DFT results

Compound  Symmetry  System  Theory  Remark  Calculated bandgap [eV]
orthorhombic ordered Sc<sub>0.5</sub>In<sub>0.25</sub>Ga<sub>0.25</sub>N  Amm2, No. 38  -  DFT-HSE06  -  2.63
orthorhombic ordered Hf<sub>0.5</sub>Zr<sub>0.5</sub>OSe  Pmm2, No. 25  pressurized to 6 GPa  AM05  -  0.70
monoclinic Pb<sub>3</sub>Se<sub>4</sub>  C2/m, No. 12  -  DFT-HSE06  -  0.00
PbMgSSe  R3m  at 4 GPa  DFT-HSE06  -  0.32
orthorhombic Cu<sub>2</sub>CoSiSe<sub>4</sub>  Pmn2<sub>1</sub>, No. 31  -  PBEsol+DMFT  not the ground state  1.47
tetragonal Ti<sub>2</sub>Cr  I4/mmm, No. 139  (001) in-plane biaxial strain of -3%  DFT-HSE06  -  0.00
triclinic ordered Zn<sub>0.5</sub>Cd<sub>0.5</sub>As<sub>4</sub>  P-1, No. 2  -  DFT-HSE06  -  0.00
rhombohedral RbBaCl<sub>3</sub>  R-3, No. 148  -  DD-r2SCANH  -  8.67
C3H6NSb  C2/c  -  rVV10  -  3.44
rhombohedral CaSbO<sub>3</sub>  R-3, No. 148  -  DFT-HSE06  -  2.54
LiBa2O6I  Fm-3m  -  DD-RSH-CAM  -  5.73
cubic TiIr<sub>7</sub>  Fm-3m, No. 225  -  MS2  -  0.00